With DFT-PBEsol, we obtain for wurtzite-derived BeSiN2(010) surface (d_slab = 5.7 Å) an EA of 2.7 eV. With DFT (r2SCAN), we obtain for intermetallic SrRhCoSn2 (P4/nmm, #129) a calculated band gap of 0.0 eV.